Calculated properties

BeZn2Se3 [P3m1]; r²SCAN; calculated E_gap 2.49 eV
CaF6Th [Fm-3m]; HISS; average volume per atom 22.7 Å^3/atom
PbRaSe2 [R-3m]; PET-MAD-S 1.6 (machine-learned potential); E_f -1.40 eV atom⁻¹
Cd2Rb2SSe2 [C2/m]; PBEsol; elastic Debye temperature θ_D 156.1 K